At the r2SCAN level, the (112) facet of Al1 Gd1 Pd1 (Pnma) shows a vacuum work function of 3.73 eV.
According to r2SCAN, the (100) facet of Fe4 Pt1 (I4/m) (remark: on (100), next to Fe and Pt) has an EFS(N2 dissociation, adjacent fragments, r²SCAN) of -0.34 eV.
According to r2SCAN, Te3 Tl2 Zr1 (P21/m) (remark: no self-trapped carrier was found) has an energy gain on self-trapping of an excess electron of 0.00 eV and a self-trapping energy of a metal- or metalloid-centered electron polaron of 0.00 eV.
At the HSE06 level, F5 Sr1 Tb1 (P21/c) (remark: 4f levels left out) shows a computed minimum direct energy gap of 9.52 eV and a computed band-gap energy (incl. SOC) of 9.51 eV.
At the r2SCAN level, Sb2 Sc3 Se1 (P-3m1) shows a formation energy per atom of -1.34 eV atom⁻¹.
At the r2SCAN level, Bi3 Ca5 O1 (P63/mcm) (remark: the magnetic order is undecided) shows a magnetic moment of 0.04 μB per atom.
According to HSE06+D3, Br23 F1 H32 N8 Te4 (P4mm) has a magnetic moment of 0.00 μB per atom.
According to r2SCAN+rVV10, ordered ZnTe0.25Se0.75 (R3m) has a V/N of 23.8 Å3/atom.
At the HSE06 level, Br8 Ca3 In2 (C2/m) shows a computed minimum direct energy gap of 4.25 eV.
At the r2SCAN+rVV10 level, Hg7 Os1 Te16 Tl16 (P1) shows a formation energy per atom of -0.18 eV atom⁻¹.
At the r2SCAN level, the (001) facet of Pb1 Th1 (I41/amd) shows an adsorption energy of intact NH3 (r²SCAN) of -0.96 eV.
According to r2SCAN+rVV10, the (103) facet of ottemannite Sn2S3 (Pnma) has a surface energy σ of 0.28 J/m2.
According to r2SCAN, AgTiO(PO4) (Pna21) has a density ρ of 4.27 g/cm3, an energy above the convex hull of competing phases of 17 meV per atom and a cohesive energy of the solid of 5.51 eV atom⁻¹.
According to the study of a defect (r2SCAN, against HSE06's band edges, with one trapped carrier's self-interaction removed), interstitial Be in Pb5Zr2Ti3O15 (Pmm2) has a defect formation energy (DFE) with EF at the center of the band gap, under defect-favoring growth conditions of 1.39 eV and an energy to form the interstitial from its elemental reservoir at a mid-gap Fermi level of -2.07 eV.
At the PBEsol level, Al1 As3 Pt7 Sr2 (I-4m2) shows a formation energy per atom of -0.77 eV atom⁻¹.
At the r2SCAN level, Ni8 Zn1 (I4/mmm) shows a site magnetic moment (max.) of 0.68 Bohr magnetons, a magnetization of 0.57 T, a magnitude of the spin polarization at the Fermi level of 71 % and an energetic preference for ferromagnetism over the lowest-lying alternative ordering of 46 meV per magnetic atom.
According to r2SCAN, Ag3 Cl6 Y1 (C2/m) has an elastic shear modulus of 7 GPa and a Young's modulus of 20 GPa.
At the r2SCAN level, Ta4AlC3 MAX phase shows a density ρ of 12.80 g/cm3, an energy above the convex hull of competing phases of 4 meV per atom, a cohesive energy of the solid of 7.90 eV atom⁻¹ and a density of states at the Fermi level of 0.35 per eV per atom. In the lab, Ta4AlC3 (P63/mmc) shows a density of 13.18 g/cm³.
According to r2SCAN, the (111) facet of Li1 Ru2 W1 (Fm-3m) has a surface energy σ of 2.55 J/m2.
According to HSE06 (on a learned potential's structures, which DFT didn't relax again where its forces were small, with any size correction from that potential's own relaxations, and in HSE06's lattice), K2 O9 Ti4 (C2/m) has an O vacancy migration barrier along the lowest-energy path (HSE06) of 0.76 eV.
According to r2SCAN, tetragonal As2O5 has a static dielectric constant ε0 in the Fröhlich polaron model of 9.0 and a mean longitudinal optical phonon energy ħω_LO of 75 meV.
At the r2SCAN level, Hf3 In3 Ir2 (P-62m) shows a density ρ of 13.32 g/cm3, an energy above the convex hull of competing phases of -54 meV per atom, a cohesive energy of the solid of 5.76 eV atom⁻¹ and a density of states at the Fermi level of 0.30 per eV per atom.
According to r2SCAN+D4, Cu2Zn (P-3m1) has a formation energy per atom of -0.04 eV atom⁻¹.
At the r2SCAN level, As3 Mn4 (C2/m) shows a V/N of 17.1 Å3/atom.
At the r2SCAN+rVV10 level, the (110) surface of MgGeAs2 (I-42d) shows an electron affinity at the semilocal level of 3.74 eV and an IE (semilocal DFT) of 5.19 eV.
At the r2SCAN+rVV10 level, rock-salt CdS (Fm-3m) shows a formation energy per atom of -0.75 eV atom⁻¹. As measured, CdS (greenockite, P63mc) has a formation enthalpy of -149.6 kJ/mol (298.15 K).
At the r2SCAN level, the (310) facet of Cu2 Nd4 O7 (C2/m) shows a surface energy σ of 0.93 J/m2.
At the r2SCAN level, the (100) facet of gahnite (ZnAl2O4) (another cut) (remark: may be polar) shows a surface energy σ of 2.29 J/m2.
According to r2SCAN, Ge1 Ni1 Sr1 (Pnma) has a computed band gap of 0.00 eV.
According to r2SCAN, NiPt4Zn3 (I4/mmm) (remark: the magnetic order is undecided) has a site magnetic moment (max.) of 0.99 Bohr magnetons, a magnetization of 0.00 T, a magnitude of the spin polarization at the Fermi level of 0.00 % and an energetic preference for ferromagnetism over the lowest-lying alternative ordering of -4 meV per magnetic atom.
According to r2SCAN+rVV10, In2Ge2O7 (P21/c) has a density ρ of 5.76 g/cm3, an energy above the convex hull of competing phases of 47 meV per atom and a cohesive energy of the solid of 4.88 eV atom⁻¹.
At the HSEsol level, Be8 Sb15 Si9 (C2) (no spin) shows a density ρ of 4.77 g/cm3.